Computed values

alpha-magnesium hydride(100) (#136), 13.5 Å film by PBE+D3 (remark: doubtful: it includes the strain energy of another functional's geometry) → specific surface energy 0.79 J/m²
MoO8TeZr (#156) by PBE+D3(BJ) (remark: doubtful: the cell and its end members may not have kept one structure) → mixing enthalpy with respect to P-3m1 ZrMo2O8 and P-3m1 ZrTe2O8 1.598 meV atom⁻¹
Sn2SSe (Pmn21), Al substituting for Sn (next to 3 Se), 12.5% Al by DFT-HSE06 → calculated width of the largest electronic gap close to EF 0.698 eV, calculated gap between the highest occupied and lowest unoccupied levels 0.698 eV, total spin moment per cell 1 μB, maximum spin magnetic moment on a single atom 0.172 μB
CuAgAl2Se4 (I-4), neutral Al vacancy (site 1 of 2), 32-atom cell by DFT-PBEsol → average outward displacement of the defect's nearest neighbors -0.181 angstrom, maximum host-atom displacement 0.262 angstrom